Task: estimate the a fit to the RPA's screening (on r²SCAN's bands) result for Br1 O2 Ta1 [No. 191].
Answer: screening parameter μ 1.07 Å⁻¹

Q: What does a fit to the RPA's screening (on r²SCAN's bands) give for As2 Si1 Zn1 [No. 115]?
A: The screening parameter μ is 1.24 Å⁻¹.

Task: estimate the a fit to the RPA's screening (on r²SCAN's bands) result for Ga1 O3 Sc1 [No. 12].
Answer: screening parameter μ 1.44 Å⁻¹

Q: What does a fit to the RPA's screening (on r²SCAN's bands) give for Al1 P1 S3 Zn3 [No. 38]?
A: The screening parameter μ is 1.26 Å⁻¹.